Ge dangling bond backed by two Si and one Ge near the interface of SiO₂ on relaxed Si₀.₇₅Ge₀.₂₅(001), 0.9 Å into the Si0.75Ge0.25 from interface 1, total charge +1, reaction: Ge-H → bare Ge + H in a nearby bond / DFT-r2SCAN (remark: one path at one site in one model; the products have a lower arrangement; the same calculation in HSE06 missed its lab check) / E_final (ref. neutral passivated site + h⁺ at the Si₀.₇₅Ge₀.₂₅ VBM): 2.22 eV